First-principles data

When B1 Cr1 O4 Pb1 in #62 is calculated with the RPA on the spins' coupling (on r²SCAN+U's orbitals) (remark: too small to rank the orders), the RPA energy difference ΔE = E(AFM) − E(FM) is -2 meV per magnetic atom.